Within PBE0-D3(BJ)/SMD//B3LYP-D4, the aqueous cleavage of the Si-Si bond of SiH(OH)-SiH2 in the ring SiH(OH)(SiH2)3 (a cluster model of amorphous silicon) by F⁻ (3 further explicit waters, etchant at 1 mol/L, associative path) (remark: this method missed its lab check; the change with temperature is unreliable) is found to have a log10 of the reaction rate per bond in 1/s from the Eyring equation at 80 °C with 1 M etchant of 5.0.
Within ωB97M-V/C-PCM//B3LYP-D4, aqueous Si-O scission with HF2⁻ as the etching species (SiF3-OSiF3 cluster for SiO2) (3 additional explicit water molecules, 1 M etchant, associative mechanism) (remark: this method missed its lab check; the change with temperature is unreliable; rough, as its top isn't a saddle; a lower path may exist) is found to have a log10 of the reaction rate per bond in 1/s from the Eyring equation at 80 °C with 1 M etchant of 2.6.
Si–C scission (cluster: SiF3-CH3, model for: low-k SiCOH, etchant: aq. F⁻) (1 further explicit water, etchant at 1 mol/L, associative path) was studied in PBE0-D3(BJ)/SMD//B3LYP-D4 (remark: this method missed its lab check; the change with temperature is unreliable; with so few waters the separated reactants lie too high, so the etchant seems too reactive), where its log10 of the reaction rate per bond in 1/s from the Eyring equation at 80 °C with 1 M etchant equals -6.1.
Within ωB97M-V/C-PCM//B3LYP-D4, the aqueous cleavage of the Si-N bond of Si(CH3)(OH)2-NHSiH3 (a cluster model of SiCN) by HF (3 further explicit waters, etchant at 1 mol/L, associative path) (remark: this method missed its lab check; the change with temperature is unreliable; ωB97M-V's Si-N barriers are far below those from measured etch rates) is found to have a log10 of the reaction rate per bond in 1/s from the Eyring equation at 80 °C with 1 M etchant of 2.9.
the splitting of the silicon–hydrogen bond of Si(GeH3)(SiH3)(OH)–H (a cluster mimicking SiGe) by the HF2⁻ anion in water (3 additional explicit water molecules, 1 M etchant, associative mechanism) was studied in PBE0-D3(BJ)/SMD//B3LYP-D4 (remark: this method missed its lab check; the change with temperature is unreliable), where its log10 of the reaction rate per bond in 1/s from the Eyring equation at 80 °C with 1 M etchant equals 3.5.
Within PBE0-D3(BJ)/SMD//B3LYP-D4, Si–Si hydrolysis of Si(OH)3-SiH3 (silicon cluster model, aqueous, NH3-assisted) (3 additional explicit water molecules, 1 M etchant, associative mechanism) (remark: this method missed its lab check; the change with temperature is unreliable) is found to have a log10 of the reaction rate per bond in 1/s from the Eyring equation at 80 °C with 1 M etchant of 2.2.
the aqueous cleavage of the In-P bond of In(OH)2(H2O)-PH2 (a cluster model of InP) by water (3 further explicit waters, in pure water, hydrolysis) was studied in LC-ωPBE-D3(BJ)/SMD//B3LYP-D4 (remark: this method missed its lab check; the change with temperature is unreliable; rough, as its top isn't a saddle; the metal has fewer neighbors than in many solids, so may react far more easily than its film; the metal may hold too few waters; ωB97M-V's barriers on metals are below measured ones), where its log₁₀(k_TST/s⁻¹) per bond (pure H₂O, 80 °C) equals -2.5 and its log₁₀(k_TST/s⁻¹) per bond (pure H₂O, 160 °C) equals -1.0.
the aqueous cleavage of the Si-Si bond of SiH2(OH)-SiH2CH3 (a cluster model of carbon-doped silicon) by water (3 additional explicit water molecules, pure water, direct pathway without an adduct) was studied in PBE0-D3(BJ)/SMD//B3LYP-D4 (remark: this method missed its lab check; the change with temperature is unreliable), where its log₁₀(k_TST/s⁻¹) per bond (pure H₂O, 80 °C) equals -7.6 and its log₁₀(k_TST/s⁻¹) per bond (pure H₂O, 160 °C) equals -5.2.